formula  symmetry  method  result
Y2AuB2  Cmmm  r2SCAN  L* 69; a* 5; colour coordinate b* 3; C* 6
Sc3Zr3FeBi2  P-62m  r2SCAN  E_form -0.34 eV per atom
TaV2Sb  P42/mmc  r2SCAN  real part of the dielectric constant at a wavelength of 633 nm 4.2; imaginary part of the dielectric function at 633 nm 32
Sr₂La₄Sb₃N₂  I4/mmm, #139  r2SCAN+rVV10  real part of the dielectric constant at a wavelength of 633 nm 9.5; imaginary part of the dielectric function at 633 nm 5.3
Mg₂RuIn  Immm, #71  r2SCAN  modulus of the ruthenium nuclear quadrupole coupling e²Qq/h 37.9 MHz; highest ν_NQR(Ru) 10.8 MHz; principal EFG component Vzz at the In site -17.7 ×10²¹ V/m²; ηQ(In) 0.77; modulus of the indium nuclear quadrupole coupling e²Qq/h 330 MHz; highest ν_NQR(In) 52.3 MHz
La₂Y₃Pt₂  C2/m, #12  r2SCAN  net magnetization 0.068 T; spin polarization at EF 29 %
ZrNiAl₄  Cmcm, #63  r2SCAN  principal EFG component Vzz at the Zr site 5.59 ×10²¹ V/m²; ηQ(Zr) 0.50; modulus of the zirconium nuclear quadrupole coupling e²Qq/h 23.8 MHz; highest ν_NQR(Zr) 6.84 MHz; principal EFG component Vzz at the Ni site 2.60 ×10²¹ V/m²; ηQ(Ni) 0.92
TiNi₇  Fm-3m, #225  r2SCAN  net magnetization 0.42 T; spin polarization at EF -80 %
Ag₂CO₃  P2₁/m, #11  r2SCAN shifted to the HSE06 gap  index of refraction at 589 nm along a principal axis tilted 26° from a 1.95; RI at 589 nm (along b) 2.11; principal index of refraction at λ = 589 nm with vibration direction 30° from c 2.15
BaAuScSe₃  P2₁/m, #11  r2SCAN+rVV10  hole effective mass along [010] 0.21 m0; hole effective mass at 10 degrees from the direction perpendicular to the bc plane 1.2 m0; effective mass of holes at 10° to the c-axis 2.3 m0
Ga₆Al  P4/mmm, #123  r2SCAN  mean Bader charge on gallium atoms -0.12 e; mean Bader charge on aluminum atoms 0.69 e
K2BiInBr6  R3  HSE06  computed band gap 2.21 eV
K₂B₂S₅  Pnma, #62  r2SCAN+rVV10 shifted to the HSE06 gap  optical absorption edge at 1 μm⁻¹ (direct transitions only) 3.93 eV; computed blueshift of the absorption onset from the bandgap 0.05 eV; optical absorption edge at 10 μm⁻¹ (direct transitions only) 4.21 eV; α_dir(589 nm) 0.00 per μm; ideal solar conversion efficiency of a 0.5 micron thick PV cell without phonon-assisted absorption 0.1 %
Zr3Pd3In2Al  Amm2  r2SCAN  reflectance at a wavelength of 450 nm 51 %; reflectance at a wavelength of 550 nm 58 %; reflectance at a wavelength of 633 nm 58 %; reflectance at a wavelength of 650 nm 58 %
YNiZn₄  P-6m2, #187  r2SCAN  NN Zn–Zn separation 2.51 Å; shortest Ni–Zn distance 2.53 Å; shortest Y–Ni distance 2.96 Å
MgCrF₆  P312, #149  r2SCAN+U  energy separation to the next valence band of the same spin 0.06 eV
MgRhAg₂  P4/mmm, #123  r2SCAN  imaginary part of the interband dielectric function at 0.5 eV 25; imaginary part of the interband dielectric function at 0.75 eV 17; imaginary part of the interband dielectric function at 1 eV 19; imaginary part of the interband dielectric function at 1.25 eV 19; imaginary part of the interband dielectric function at 1.5 eV 22; imaginary part of the interband dielectric function at 2 eV 18
YCo₃B₂  P6/mmm, #191  r2SCAN  principal EFG component Vzz at the B site -0.22 ×10²¹ V/m²; ηQ(B) 0.15; modulus of the boron nuclear quadrupole coupling e²Qq/h 0.216 MHz; highest ν_NQR(B) 0.109 MHz
LiC₃O₃N₃H₃Cl  R3m, #160  r2SCAN+rVV10  m* of holes parallel to the (001) plane 4.4 m0; hole eff. mass (c direction) 34 m0
MgNi₉Sb₂  P4/mmm, #123  r2SCAN  free-carrier plasma frequency 2.02 eV; Fermi-surface rms average of vF 2.04 ×10⁵ m/s; ρλ 30.4 ×10⁻¹⁶ Ω m²; smallest intraband plasma frequency 1.21 eV; largest principal plasma frequency 2.32 eV; resistivity scaling figure of merit ρλ for the best axis 22.9 ×10⁻¹⁶ Ω m²
HfGa  I41/amd  r2SCAN  computed band gap 0.00 eV
Bi2NiPdO6  P21/c  r2SCAN+U  effective mass of holes at 12° to the c-axis 1.5 m0; hole effective mass at 12 degrees from the direction perpendicular to the bc plane 4.5 m0; hole effective mass along [010] 6.3 m0
KIrH₂Cl₈  P-1, #2  r2SCAN+rVV10  electron occupation of the 3p subshell per potassium atom 6.0; centre of gravity of the occupied K 3p states with respect to the top of the valence band -12.04 eV; electron occupation of the 5d subshell per iridium atom 6.9; centre of gravity of the occupied Ir 5d states with respect to the top of the valence band -3.76 eV; electron occupation of the 1s subshell per hydrogen atom 0.4; centre of gravity of the occupied H 1s states with respect to the top of the valence band -5.57 eV
SrCuPaS4  P21/m  r2SCAN  electron DOS mass mde 15 m0; effective density of states for electrons at T = 300 K 1.5e+21 cm⁻³; splitting between the lowest and second-lowest conduction bands 0.00 eV; effective mass of holes 0.72 m0; valence-band density-of-states effective mass 2.2 m0; valence-band effective DOS at 300 K 8.4e+19 cm⁻³
Cs₃Ca₂PbF₉  P-3m1, #164  r2SCAN  E_hull 5 meV atom⁻¹; cohesive energy (E_coh) 4.52 eV per atom; ρ 4.81 g/cc; E_form (SOC) -3.367 eV per atom
monoclinic Rb₂KYF₆  -  r2SCAN  VB1–VB2 splitting 0.00 eV
C6H4F3N  P212121  r2SCAN+rVV10  principal EFG component Vzz at the N site -8.70 ×10²¹ V/m²; ηQ(N) 0.37; modulus of the nitrogen nuclear quadrupole coupling e²Qq/h 4.30 MHz; highest ν_NQR(N) 3.62 MHz
Sr₂La₄As₃N₂  I4/mmm, #139  r2SCAN+rVV10  second-order elastic constant C11 116 GPa; second-order elastic constant C12 58.1 GPa; second-order elastic constant C13 32.5 GPa; second-order elastic constant C33 119 GPa; second-order elastic constant C44 26.7 GPa; second-order elastic constant C66 44.6 GPa
La4SiSeS2  P2/m  r2SCAN+rVV10  5d-projected local density of states at the Fermi level per eV per lanthanum atom 0.54; 4f-projected local density of states at the Fermi level per eV per lanthanum atom 0.099; 3p-projected local density of states at the Fermi level per eV per silicon atom 0.15; 4p-projected local density of states at the Fermi level per eV per selenium atom 0.054; 3p-projected local density of states at the Fermi level per eV per sulfur atom 0.052
LiAc4Ti3O12  P-1  HSE06  maximum absolute local magnetic moment on Ti (atomic-sphere integration) 0.64 Bohr magnetons
Li₁₁TiP₅  Cm, #8  r2SCAN  mean atomic volume 15.3 Å^3/atom
C₆H₈Li₂O₄  P-1, #2  r2SCAN+rVV10  second-order elastic constant C24 -0.7 GPa; second-order elastic constant C25 -1.2 GPa; second-order elastic constant C26 0.1 GPa; second-order elastic constant C34 0.7 GPa; second-order elastic constant C35 0.0 GPa; second-order elastic constant C36 0.1 GPa